Formula	Case	Method	net IAO charge on the outer-sphere waters [e]
aqueous [RuF5(H2O)]²⁻	octahedral, doublet	ωB97M-V/SMD//B3LYP-D4 with 12 explicit outer waters	-0.41
aqueous [InF(H2O)5]²⁺	octahedral, singlet	ωB97M-V/SMD//B3LYP-D4 with 12 explicit outer waters	0.70
monocation [Zn(C3H4N2)(OH)(H2O)3]⁺ in water solution	trigonal bipyramidal, singlet, ligand bound by 1 ring N, protonated at ring N; ligand, in any protonation state: pyrazole	ωB97M-V/SMD//B3LYP-D4 with 12 explicit outer waters	0.13
aqueous [Al(C5H8NO4)(OH)(H2O)4]⁺	octahedral, singlet, ligand bound by 1 carboxyl O, protonated at amine N; ligand, in any protonation state: L-glutamate	ωB97M-V/SMD//B3LYP-D4 with 12 explicit outer waters	0.15
aqueous [Sn(H2PO4)(H2O)4]⁺	roughly square pyramidal, singlet, ligand bound by 1 phosphoryl O, protonated at phosphoryl O ×2; ligand, in any protonation state: phosphate	ωB97M-V/SMD//B3LYP-D4 with 12 explicit outer waters	0.44
[GeF6]²⁻(aq)	octahedrally coordinated, singlet spin state	ωB97M-V/SMD//B3LYP-D4 with 12 explicit outer waters	-0.34
[GeCl3(OH)3]²⁻(aq)	octahedrally coordinated, singlet spin state	ωB97M-V/SMD//B3LYP-D4 with 12 explicit outer waters	-0.46
[Sb(C2H6O7P2)(OH)(H2O)2](aq)	square pyramidal, singlet, ligand bound by 2 phosphoryl O, protonated at alcohol O and phosphoryl O ×2; ligand, in any protonation state: 1-hydroxyethane-1,1-diphosphonate	ωB97M-V/SMD//B3LYP-D4 with 12 explicit outer waters	0.09
aqueous [Cu(S2O3)(H2O)3]⁻	roughly seesaw, singlet, ligand bound by 1 S; ligand, in any protonation state: thiosulfate	ωB97M-V/SMD//B3LYP-D4 with 12 explicit outer waters	-0.12
monocation [VO(O2)(H2O)4]⁺ in water solution	pentagonal bipyramidal, singlet, ligand bound by 2 O; ligand, in any protonation state: peroxide	ωB97M-V/SMD//B3LYP-D4 with 12 explicit outer waters	0.49
[Si(C4H5O6)(OH)3](aq)	tetrahedral, singlet, ligand bound by 1 alcohol O, protonated at alcohol O and carboxyl O ×2; ligand, in any protonation state: L-tartrate	ωB97M-V/SMD//B3LYP-D4 with 12 explicit outer waters	0.31
triply charged cation [Cr(NH3)6]³⁺ in water	six-coordinate octahedral, total spin 3/2	ωB97M-V/SMD//B3LYP-D4 with 12 explicit outer waters	0.34
[ZrF5(H2O)]⁻ anion in water	octahedrally coordinated, singlet spin state	ωB97M-V/SMD//B3LYP-D4 with 12 explicit outer waters	-0.03
aqueous [Zr(C10H12N2O8)(H2O)2]	dodecahedral, singlet, ligand bound by 2 amine N and 4 carboxyl O; ligand, in any protonation state: ethylenediaminetetraacetate	ωB97M-V/SMD//B3LYP-D4 with 12 explicit outer waters	-0.11
[VO(C2O4)(OH)(H2O)2](aq)	octahedral, singlet, ligand bound by 2 carboxyl O; ligand, in any protonation state: oxalate	ωB97M-V/SMD//B3LYP-D4 with 12 explicit outer waters	0.31
Ru(C7H5O2)(H2O)5²⁺ (aq)	octahedral, doublet, ligand bound by 1 carboxyl O; ligand, in any protonation state: benzoate	ωB97M-V/SMD//B3LYP-D4 with 12 explicit outer waters	0.70